First-principles data

Within r2SCAN, Ni2PtCu (Cmmm) is found to have a calculated band gap of 0.00 eV.